the gas-phase reaction Ni(MeCp)2 + HF → Ni(MeCp)F + MeCpH; ωB97M-V//PBE0-D3(BJ) (remark: not checked against measurements; unsure, as CCSD(T) disagrees); reaction enthalpy at 298 K: 54.9 kJ mol⁻¹; ΔGr at 298 K and 1 bar: 42 kJ mol⁻¹; ΔGr at 500 K and 1 bar: 33 kJ mol⁻¹; ΔGr at 700 K and 1 bar: 26 kJ mol⁻¹
gas-phase reaction MoMe6 + NH3 → MoMe5(NH2) + CH4; PBE0-D3(BJ) (remark: not checked against measurements); reaction enthalpy at 298 K: -77.0 kJ mol⁻¹; entropy change of the reaction at 298 K and 1 bar: 7 J/(mol K)
the gas-phase reaction BiCl3 + H2O → BiCl2(OH) + HCl; PBE0-D3(BJ) (remark: not checked against measurements); reaction enthalpy at 298 K: 61.4 kJ mol⁻¹; entropy change of the reaction at 298 K and 1 bar: 7 J/(mol K)
gas-phase reaction Al(N(CH3)2)2I → AlH(N(CH3)2)I + CH3NCH2; ωB97M-V//PBE0-D3(BJ) (remark: not checked against measurements); reaction enthalpy at 298 K: 167.0 kJ mol⁻¹
the gas-phase reaction Hf(CH3O)3Cp + cyclo[NHSiH2NHSiH2] → Hf(NHSiH2NHSiH2(cyclo[CHCHCHCHCH]))(CH3O)3, second reactant: a molecular model of a silazane ring of two Si; surface modeled: silicon nitride; ωB97M-V//ωB97X-D3(BJ) (remark: not checked against measurements; the new group bends back onto the metal, which a surface may not allow; a structure keeps a stray imaginary mode); enthalpy of reaction at 298 K: -24.8 kJ mol⁻¹; ΔG_rxn (100 °C, 1 bar): 40.1 kJ mol⁻¹; ΔG_rxn (200 °C, 1 bar): 58.7 kJ mol⁻¹; ΔG_rxn (300 °C, 1 bar): 77.3 kJ mol⁻¹; ΔG_rxn (400 °C, 1 bar): 95.9 kJ mol⁻¹
gas-phase reaction Si(OMe)4 + H2O → Si(OH)(OMe)3 + MeOH; r2SCAN-D4//PBE0-D3(BJ) (remark: not checked against measurements); reaction enthalpy at 298 K: 2.3 kJ mol⁻¹
gas-phase reaction W(OMe)6 → WH(OMe)5 + HCHO; PBE0-D3(BJ) (remark: not checked against measurements); reaction enthalpy at 298 K: 192.1 kJ mol⁻¹; entropy change of the reaction at 298 K and 1 bar: 167 J/(mol K)
gas-phase reaction BH2Br → BBr + H2; r2SCAN+rVV10//PBE0-D3(BJ) (remark: not checked against measurements); reaction enthalpy at 298 K: 288.2 kJ mol⁻¹